DFT results

SiOCH, modeled as methylated amorphous SiO2 with 2.8 Si-CH3 and 1.4 OH per nm², reaction O-H* + Ru(dmbd)(CO)3 → O-Ru(CO)3(dmbd·H)* (Ru(dmbd)(CO)3 = tricarbonyl(2,3-dimethylbutadiene)ruthenium) at a full inhibitor layer of bis(dimethylamino)dimethylsilane (bound by SiMe2(NMe2)2 + H* → SiC4H12N* + C2H7N; 0.7 per nm²), surface cell area 1.45 nm² by optB88-vdW//r2SCAN+rVV10 (remark: not checked against measurements; one patch of a glass that a learned potential made; the slab may have a lower form) → transition-state energy relative to the separated reactants 2.38 eV, activation energy from the adsorbed state 3.21 eV, inhibitor-induced shift in transition-state energy (inhibited minus uninhibited surface, each at its best site) 2.09 eV, reaction energy to the adsorbed products, relative to the separated reactants 1.64 eV
amorphous Si3N4 film surface with NH2 and NH site densities of 4.3 and 4.3 nm⁻², respectively, reaction N-H* + MoO2Cl2 → N-MoO2Cl* + HCl at a full inhibitor layer of pivalic acid (bound by tBuCOOH + NH2* → C5H9O2* + NH3; 3.4 per nm²), less one molecule per cell,, surface cell area 1.16 nm² by r2SCAN+rVV10 (remark: not checked against measurements; its edge-sharing tetrahedra may be unusually reactive; one patch of a glass that a learned potential made; the slab has a lower form) → transition-state energy relative to the separated reactants 0.36 eV, activation energy from the adsorbed state 1.40 eV, reaction energy to the adsorbed products, relative to the separated reactants 0.16 eV, overall energy change of reaction from isolated reactants to isolated products 0.19 eV
amorphous HfO2 with 6.7 OH per nm², reaction O-H* + HfCp2Cl2 → O-Hf(C5H5)2Cl* + HCl (HfCp2Cl2 = dichlorobis(cyclopentadienyl)hafnium) at a full inhibitor layer of bis(dimethylamino)dimethylsilane (bound by SiMe2(NMe2)2 + H* → SiC4H12N* + C2H7N; 1.7 per nm²), less one molecule per cell,, 1.19 nm² cell by rev-vdW-DF2//r2SCAN+rVV10 (remark: not checked against measurements; from a constrained structure, not a true saddle; one patch of a glass that a learned potential made) → transition-state energy relative to the separated reactants 0.34 eV, activation energy from the adsorbed state 1.52 eV, inhibitor-induced shift in transition-state energy (inhibited minus uninhibited surface, each at its best site) 0.69 eV
clean (111) facet of Cu, reaction [C4H10N]* + Hf(NMe2)4 → NMe2* + [C4H10N]Hf(NMe2)3 (Hf(NMe2)4 = tetrakis(dimethylamido)hafnium) at a full inhibitor layer of butylamine (bound by BuNH2 → C4H10N* + ½ H2; 6.1 per nm²), less one molecule per cell,, surface cell area 1.48 nm² by optB88-vdW//r2SCAN+rVV10 (remark: not checked against measurements; a higher saddle may lie on the way; an inhibitor lifts off the surface, over an unknown barrier; includes a rearrangement of the surface; the top may be a constrained point on the way into the layer) → transition-state energy relative to the separated reactants 0.80 eV
a-Al2O3 surface, no adsorbates, ligand transfer O* + NbF5 → O-NbF4* + F*, which hands F to a top Al atom (originally bonded to 3 O), 1.11 nm² supercell by r2SCAN+rVV10 (remark: not checked against measurements; a higher saddle may lie on the way; one patch of a glass that a learned potential made) → transition-state energy relative to the separated reactants -2.64 eV, reverse activation barrier, E_a,rev 0.04 eV
clean (0001) facet of Ru, reaction HfCp2Cl2 → Hf(C5H5)2Cl* + Cl* (HfCp2Cl2 = dichlorobis(cyclopentadienyl)hafnium) at a full inhibitor layer of aniline (bound by aniline → C6H6N* + ½ H2; 1.9 per nm²), less one molecule per cell,, surface cell area 1.57 nm² by optB88-vdW//r2SCAN+rVV10 (remark: not checked against measurements; an unconfirmed saddle) → transition-state energy relative to the separated reactants -1.33 eV, activation energy from the adsorbed state 0.06 eV, inhibitor-induced shift in transition-state energy (inhibited minus uninhibited surface, each at its best site) 0.20 eV
hydrogen-free a-SiOC containing 9 at.% carbon (Si42C10O64 cell), reaction Si-C + H2O → Si-OH + H-C of one molecule with one Si-C bond, lowest obtained in a survey of bonds of the same type by rev-vdW-DF2 on r2SCAN+rVV10 geometries (remark: barely checked against measurements; the glass is a bond-switching model; probably about 0.2 eV too low, to judge by coupled cluster on molecules) → relative TS energy ΔE_TS (w.r.t. the gas-phase reactant and guest-free glass) 0.41 eV
clean (100)-oriented TiN surface, reaction Ru(EtCp)2 → C14H17Ru* + H* (by C-H scission, on the surface's metal atoms; Ru(EtCp)2 = bis(ethylcyclopentadienyl)ruthenium) at a full inhibitor layer of bis(dimethylamino)dimethylsilane (bound by SiMe2(NMe2)2 → SiC4H12N* + C2H6N*; 1.1 per nm²), less one molecule per cell,, surface cell area 1.78 nm² by optB88-vdW//r2SCAN+rVV10 (remark: not checked against measurements; from a constrained structure, not a true saddle) → transition-state energy relative to the separated reactants 0.15 eV, activation energy from the adsorbed state 1.36 eV, inhibitor-induced shift in transition-state energy (inhibited minus uninhibited surface, each at its best site) -0.06 eV
amorphous TiO2 film surface with an areal OH density of 4.1/nm², reaction O-H* + Ti(NMe2)4 → O-Ti(NMe2)3* + HNMe2 (Ti(NMe2)4 = tetrakis(dimethylamido)titanium) at a full inhibitor layer of bis(dimethylamino)dimethylsilane (bound by SiMe2(NMe2)2 + H* → SiC4H12N* + C2H7N; 2.0 per nm²), surface cell area 1.46 nm² by HSE06-D3(BJ)//r2SCAN+rVV10 (remark: not checked against measurements; one patch of a glass that a learned potential made) → transition-state energy relative to the separated reactants -0.47 eV, activation energy from the adsorbed state 0.52 eV, reaction energy to the adsorbed products, relative to the separated reactants -0.71 eV, overall energy change of reaction from isolated reactants to isolated products -1.01 eV
clean (110) facet of W, reaction HfCl4 → HfCl4* (between the inhibitors) at a full inhibitor layer of butyl(dimethylamino)dimethylsilane (bound by SiMe2(nBu)(NMe2) → SiC8H20N* + ½ H2; 2.0 per nm²), less one molecule per cell,, surface cell area 1.48 nm² by r2SCAN+rVV10 (remark: not checked against measurements; the top may be a constrained point on the way into the layer) → transition-state energy relative to the separated reactants -0.55 eV, activation energy from the adsorbed state 0.04 eV
bare NiSi(010), in the setting Pnma, whose b is the shortest axis, reaction RuO4 → RuO3* + O*, 1.13 nm² cell by RPBE//r2SCAN+rVV10 (remark: r2SCAN+rVV10 missed its lab check on barriers; a higher saddle may lie on the way; a structure isn't fully relaxed; other bonds change too; the slab has a lower form) → transition-state energy relative to the separated reactants -5.07 eV, largest E_a from a path minimum 0.02 eV
clean (110) facet of Mo, reaction [C4H7O]* + Hf(NMe2)4 → NMe2* + [C4H7O]Hf(NMe2)3* (Hf(NMe2)4 = tetrakis(dimethylamido)hafnium) at a full inhibitor layer of butanal (bound by butanal → C4H7O* + ½ H2; 5.9 per nm²), less one molecule per cell,, surface cell area 1.54 nm² by optB88-vdW//r2SCAN+rVV10 (remark: not checked against measurements; from a constrained structure, not a true saddle) → transition-state energy relative to the separated reactants 3.30 eV, activation energy from the adsorbed state 4.24 eV
OSG (SiCOH) with a Si-CH2-Si to Si-O-Si ratio of 1:3 (Si32C16O48H32 cell), reaction Si-O + HF → Si-F + H-O of one molecule with one Si-O bond, site selected for a low-lying product state, Si–O distance 1.62 Å, first shell of 4 O for the attacked Si and 2 Si for the leaving O, Si–O–Si = 162° by rev-vdW-DF2 on r2SCAN+rVV10 geometries (remark: barely checked against measurements; the glass is a bond-switching model; probably about 0.2 eV too low, to judge by coupled cluster on molecules) → relative TS energy ΔE_TS (w.r.t. the gas-phase reactant and guest-free glass) 0.57 eV, barrier height from the molecule's lowest-energy configuration adjacent to the bond 0.88 eV